Simulation summary

At the B1WC level, SO2 (space group Aea2) (-2% uniaxial strain along [010]) shows a theoretical min. direct gap of 5.021 eV.

At the MGGAC level, Pd3NiCo2 (space group P3m1) shows a net spin moment of 0.94 μB/atom.